DFT results

According to DFT-PBEsol, C diffusion along the (11-22)[1-100] symmetric tilt grain boundary in hcp Ru (remark: the same calculation in r2SCAN missed its lab check) has a solute segregation energy from the preferred site in bulk ruthenium (negative for binding) of -0.98 eV.